(110)-oriented H6IrNaRa surface (space group F-43m), 8.4 Å thick film; r2SCAN+rVV10+SOC (remark: doubtful: the cells may differ in a second way, such as a distortion that only some of them made, so their differences needn't come from the stated change); valence band maximum below the vacuum level 4.5 eV
(100)-oriented IrSSb surface (space group Pca2_1), 12.1 Å thick film; TASK; valence band maximum below the vacuum level 4.9 eV
Sc2V2O7 (space group C2/m), (010) surface, 4.4 Å film; r2SCAN+D3(BJ); valence band maximum below the vacuum level 2.9 eV
(010)-oriented Ca2NiO6W surface (space group P2_1/c), 8.3 Å thick film; vdW-DF-cx; valence band maximum below the vacuum level 4.9 eV
(001)-oriented Ag2GeK2S4 surface (space group Fddd), 15.5 Å thick film; GGA-PBEsol; valence band maximum below the vacuum level 4.9 eV
AtNTh (space group P4/nmm), sheet, 3-layer slab; r2SCAN+D3(BJ); valence band maximum below the vacuum level 5.8 eV
(100)-oriented AuNa2O2Rb surface (space group Pnnm), 11.2 Å thick film; GGA-PBEsol; valence band maximum below the vacuum level 3.4 eV
(110)-oriented O4PtSn surface (space group I4_1md), 6.9 Å thick film; LDA; valence band maximum below the vacuum level 6.9 eV
Mg2Cd2STe3 (space group Cm), (010) surface, 4.4 Å film; HISS; valence band maximum below the vacuum level 6.6 eV
(11-20)-oriented CdS2Te3Zn4 surface (space group R3m), 4.2 Å thick film; GGA-PBEsol; valence band maximum below the vacuum level 5.6 eV
(100)-oriented CdCu2S4Si surface (space group I-42m), 10.8 Å thick film; HSE; valence band maximum below the vacuum level 6.7 eV
Cd4HgSe2Te3 (space group R3m), (010) surface, 4.5 Å film; HSE; valence band maximum below the vacuum level 5.9 eV
(11-20)-oriented AlBNP surface (space group P3m1), 4.7 Å thick film; BEEF-vdW; valence band maximum below the vacuum level 5.7 eV
HfGeN2O (space group Cc), (010) surface, 12.3 Å film; GGA-PBEsol; valence band maximum below the vacuum level 4.9 eV
LiFeN (space group Pmn21), (100) surface, 4.3 Å film; LDA (remark: doubtful); valence band maximum below the vacuum level 3.5 eV
BiGeTe3 (space group P-31m), sheet, 4-layer slab; LDA; valence band maximum below the vacuum level 5.2 eV